DFT results

Calculations on the reaction MoHCp(CO)3* → MoHCp(CO)2* + CO* on Mo(110) precovered with 1.7 (Cp) per nm² (1.75 nm² cell) with harmonic transition-state theory on RPBE//rev-vdW-DF2 (remark: an earlier saddle may be higher; may be too fast, as any rise to the separated fragments isn't counted) yield a log10 of the reactive sticking coefficient at 300 °C, neglecting site blocking by the layer of 0.0.